First-principles data

- hexagonal Ca3Mg (P63/mmc, no. 194): hybrid DFT (HSE06) theoretical bandgap 0.0 eV
- orthorhombic HgCd3Se2Te2 (Amm2, no. 38), on the lattice of PbCd3Se2Te2: RS-DDH theoretical bandgap 0.7 eV
- trigonal InAuNiSn (P3m1, no. 156), +1.5% biaxial strain in the (11-20) plane, other dimensions held: DFT (r2SCAN) theoretical bandgap 0.0 eV
- ScZn2 (P6/mmm), -2% biaxial strain in the (0001) plane: DFT-PBEsol theoretical bandgap 0.0 eV